Calculated properties

crystal  system  method  remark  segregation energy (mid-film reference, negative values favorable) [eV per Gd]
free-standing (-111) slab of monoclinic (P21/c) HfO2 with 6 cation layers  bare, doped with 2 Gd for Hf and 1 O vacancy per 44 Å² cell, dopants in the second cation layer  r2SCAN+rVV10  this method missed its lab check; includes a move of the O vacancy to the surface  -0.534